Simulation summary

α-cristobalite SiO2(101) with 4.9 NH2 per nm², band of the antisymmetric N-H stretch of NH2 bonded to Si (4 modes per cell) at the reacting site after the step N-H* + HfCl4 → N-HfCl3* + HCl, 1.6 nm² cell by r²SCAN+rVV10 (remark: not checked against measurements; one of several forms of this termination; the product may have lower forms) => I_IR per cell (E ⊥ surface) 14 km/mol
aqueous-phase attack of the HF2⁻ ion that cleaves the Si–N bond of Si(NHSiH3)2(NH2)-NHSiH3 (a cluster representing silicon nitride), associative pathway, 3 additional explicit waters, etchant concentration 1 mol/L by LC-ωPBE-D3(BJ)/SMD//B3LYP-D4 (remark: this method missed its lab check; the change with temperature is unreliable; probably overstates the barrier, as another protonated group would leave first; ωB97M-V's Si-N barriers are far below those from measured etch rates) => log10 of the per-bond transition state theory rate in s⁻¹ at 80 °C in 1 M etchant 1.8
4H-SiC(000-1) covered by adsorbed hydrogen, reaction SiH3(g) + H* → SiH4(g) (abstraction by a radical) at a surface C atom, 0.98 nm² supercell by rev-vdW-DF2//r²SCAN+rVV10 (remark: not checked against measurements) => E_ads before reaction (negative = bound) -0.20 eV, reaction energy from separated reactants to separated products 0.41 eV, energy of the adsorbed products relative to the separated reactants, prior to desorption 0.24 eV, desorption energy E_des of the gaseous product 0.17 eV
a single Cu adatom on Si(111), with one H on each top Si atom by r²SCAN+rVV10 (remark: this method missed its lab check on metal adatoms; may depend on the cell and k-mesh; one such structure, met by chance) => atomic adsorption energy with respect to the isolated atom, once incorporated into or reconstructing the surface -2.229 eV
gas-phase ion-pair formation e⁻ + pyrrolidine → NC4H8⁺ (rearranged) + H⁻ + e⁻ by r²SCAN-D4//ωB97X-D3(BJ) (remark: not checked against measurements) => thermodynamic threshold energy at 0 K 8.30 eV
glassy Ga2O3, O vacancy holding two H (charge +1; as one H on metal and a hydroxyl; the missing O was bonded to 3 Ga; nearest metals Ga at 2.0 Å, Ga at 2.2 Å, Ga at 2.6 Å, Ga at 2.7 Å and Ga at 2.9 Å) by LAK on r²SCAN geometries (remark: not checked against measurements; a learned potential made the glass; this form is never the stable one in HSE06) => square root of the second central moment of the full EPR spectrum due to In, Ga and H hyperfine interactions 118.2 mT, rms EPR linewidth ΔB_rms (whole pattern, In, Ga and H hyperfine structure, top-contributing nucleus left out) 9.2 mT, participation ratio (PR) of the spin density as a fraction of a roughly 180-atom cell 0.026
Al0.67Sc0.33N (wurtzite), In content 2.08% of cation sites, stress-free, single Al31Sc16InN48 special quasirandom structure, lowest-barrier path found without constraints for polarization reversal in 48 formula units by GGA-PBEsol (remark: not checked against measurements) => polarization switching barrier 64.4 meV per formula unit
Al3Sc (Pm-3m), Al vacancy defect by RPBE + dilute-defect thermodynamics with r²SCAN vibrations (remark: the same calculation in r2SCAN missed its lab check on diffusion in compounds) => base-10 logarithm of the equilibrium number of defects per lattice site at 400 °C in the stoichiometric compound -7.9, log10 c_eq (per lattice site) at 400 °C, Al-rich by 0.2 at.% -9.8, log10 c_eq (per lattice site) at 400 °C, Sc-rich by 0.2 at.% -6.1
Al + Nb system (two neutral atoms in free space), ΔE = E_pair − ΣE_atom, lowest electronic state identified by scalar-relativistic MP2 (remark: not checked against measurements) => two-body interaction energy at 0.8 Å separation 232.0 eV, two-body interaction energy at 0.9 Å separation 155.7 eV, two-body interaction energy at 1 Å separation 104.2 eV, two-body interaction energy at 1.1 Å separation 67.87 eV, two-body interaction energy at 1.2 Å separation 43.84 eV, two-body interaction energy at 1.3 Å separation 28.35 eV
bare W(110) surface, (diisopropylamino)silane adsorbed on a full inhibitor layer of aniline (bound by aniline → C6H6N* + ½ H2; 2.0 per nm²), 10 Pa gas pressure, 1.48 nm² cell by transition-state theory on r²SCAN+rVV10 (remark: not checked against measurements; with estimated vibrations) => log10(θ) at adsorption-desorption equilibrium for the intact molecule, 250 °C, reactions ignored 0.0
Ta (Im-3m), H-N interstitial pair, 3.22 Å pair in a 108-site cell, first shells of 4 Ta for H and 6 Ta for N, 1 host atom common to both by r²SCAN => relaxation volume difference ΔΩ_rel (pair minus sum of isolated defects) 0.2 Å^3, maximum host-atom displacement 0.38 Å, partial charge on hydrogen from Bader analysis -0.69 e, closest H-Ta contact 1.90 Å, partial charge on nitrogen from Bader analysis -1.78 e, closest N-Ta contact 2.02 Å
gas-phase protolysis Ir(Me-amd)(CO)2 + N2H4 → Ir(NH2NH)(CO)2 + HMe-amd, HMe-amd: N,N'-dimethylacetamidine, Me-amd: N,N'-dimethylacetamidinate by ωB97M-V//ωB97X-D3(BJ) (remark: this method missed its lab check on transition metals' reaction enthalpies) => ΔH_r(T = 298 K) 56.9 kJ mol⁻¹, reaction Gibbs free energy (T = 100 °C, p = 1 bar) 52.7 kJ mol⁻¹, reaction Gibbs free energy (T = 200 °C, p = 1 bar) 50.1 kJ mol⁻¹, reaction Gibbs free energy (T = 300 °C, p = 1 bar) 47.1 kJ mol⁻¹, reaction Gibbs free energy (T = 400 °C, p = 1 bar) 43.9 kJ mol⁻¹
gas-phase reaction S(NEt2)2 → S(NEt2) + NEt2 by ωB97M(2)//PBE0-D3(BJ) (remark: not checked against measurements) => bond dissociation enthalpy (BDE) at 298 K 199.4 kJ mol⁻¹
the reaction CH2N* → CH2* + N* on Ru(10-11) by rev-vdW-DF2 (remark: this method missed its lab check) => E_a from the adsorbed reactant 1.20 eV
rutile TiO2, (001) film at +0.5% biaxial strain, space group P42/mnm by LDA (remark: not checked against measurements) => E(strained) − E(stress-free) 2.0 meV per formula unit, in-plane stress (σ_xx + σ_yy)/2 (tensile positive) 2.0 GPa
amorphous indium gallium zinc oxide with an atomic ratio of In:Ga:Zn = 2:1:2, In atom (bonded to 6 O; 2.77 Å from the defect) at interstitial H (charge -1; as a hydroxyl; nearest metals In at 2.6 Å, Zn at 2.7 Å, In at 2.7 Å, In at 2.7 Å and In at 2.8 Å) by HSE06 on r²SCAN geometries (remark: such values missed their lab check, which had only other elements; a learned potential made the glass; it may ionize in a larger cell; metals trap two of the electrons, and in HSE06 such forms are almost never as stable as charge +1; includes a lasting rearrangement of the glass) => ¹¹⁵In quadrupole coupling C_Q (eQV_zz/h) -214 MHz
free-standing (010) slab of polar orthorhombic (Pca21) HfO2 with 6 cation layers, polar direction c, surface excess of 1 O per 26 Å² on each side, as peroxo species by r²SCAN on r²SCAN+rVV10 geometries (remark: not checked against measurements) => surface energy σ (mean of both faces, relative to the crystal and free O2 at 0 K) 2.12 J m⁻², E − E_ref (ref.: bulk monoclinic P21/c with isolated O2 at 0 K) 643.5 meV per cation, polymorph energy of the bulk from which the slab was cut, measured from the monoclinic (P21/c) bulk 61.7 meV per cation, surface peroxide formation energy E_f per extra O atom (bare slab reference, O2 reservoir, negative if favorable) 0.073 eV, abs(E_vac(top face) − E_vac(bottom face)) 0.00 eV
In2O3 (bixbyite), (111) surface, no adsorbates, reaction In* + SiCl4(g) → [1 Si in In's place, with 1 Cl adsorbed]* + InCl3(g) at a top In atom (originally bonded to 5 O), 1.78 nm² surface cell by RPBE//r²SCAN+rVV10 (remark: not checked against measurements) => reaction energy of the conversion -1.76 eV
MoBr2* → MoBr* + Br* on Mo(321) by rev-vdW-DF2 (remark: this method puts whole depositions too far uphill) => ΔE_r (each adsorbed species calculated separately) -0.28 eV
gaseous i-Si4H10, name: isotetrasilane by CCSD(T)//ωB97X-D3(BJ) (remark: not checked against measurements) => EA_ad 0.01 eV, E(neutral) − E(anion) at the anion's equilibrium geometry 1.12 eV
Si dangling bond back-bonded to two Si and one O near the Al2O3/Si(001) interface, 0.6 Å into the Si from interface 2, the lower (001) face of Si against Al2O3, total charge +1, reaction: Si-H → bare Si + H in a nearby bond by r²SCAN + harmonic transition-state theory (remark: one path at one site in one model; only H's modes are counted; no tunnelling; the same calculation in HSE06 missed its lab check) => reverse H/D kinetic isotope effect at 125 °C 1.8, reverse H/D kinetic isotope effect at 400 °C 1.6
dissociation of MnCl(CO)2⁻ into Mn(CO)2⁻ and Cl in the gas phase by ωB97M-V//ωB97X-D3(BJ) (remark: not checked against measurements; a ground state's spin is unsure; spin-contaminated) => fragmentation energy at 0 K 5.38 eV
the (22-41)[1-100] symmetric tilt grain boundary in hcp Hf by r²SCAN (remark: not checked against measurements) => energy per unit area to cleave the defect-free crystal along the boundary planes 4.13 J m⁻²
amorphous indium gallium zinc oxide with an atomic ratio of In:Ga:Zn = 5:1:3, O atom (bonded to 2 In and 1 Ga; 2.83 Å from the defect) at an O vacancy (charge +2; the missing O was bonded to 1 Ga and 2 Zn; nearest metals Zn at 2.4 Å, Zn at 2.5 Å, Ga at 2.7 Å, In at 2.9 Å and Ga at 3.4 Å) by r²SCAN (remark: not checked against measurements; a learned potential made the glass; without the cell's charged background, about 0.2 eV higher per unit of positive charge; with the core hole its sign may differ) => initial-state oxygen 1s core-electron binding energy minus its mean value in the film without defects 0.53 eV, initial-state chemical shift of the O 1s XPS binding energy from the same atom's defect-free value 0.12 eV